| Compound | System | Functional | Remark | Axial ⁹¹Zr hyperfine coupling b (A∥ = a + 2b) [MHz] |
|---|---|---|---|---|
| monoclinic ZrO2 | N on the O site adjacent to Ta on the Zr site, charge +1, spin 1/2, on the O site with 3 Zr at a mean 2.09 Å, about C1 symmetry, nucleus: Zr with 6 O at 2.06 to 2.25 Å and 1 N at 2.18 Å, 2.18 Å from the atom with the most spin | DD-PBE0 on HSE06 geometries | hardly checked against measurements for such a metal; this charge is never the stable one; the isotropic part lacks core polarization | -1.36 |